Within r2SCAN+rVV10, HNEt2 adsorbed on amorphous Al2O3 with 7.2 OH per nm² (coverage 0.90 per nm², intact) (remark: one small patch, and a learned potential made the glass; the surface is metastable, as it has a lower form) is found to have a shortest bond from adsorbate N to surface Al of 2.08 Å, a largest change in C-N bond length on adsorption of 0.040 Å and a largest change in C-H bond length on adsorption of -0.013 Å.